DFT results

Compound	Case	Theory	Work function [eV]
Sc3BC3	(110)-oriented slab, about 12 Å thick (on the ordered crystal's own axes), with Mg for the outermost Sc	DFT (r2SCAN)	4.4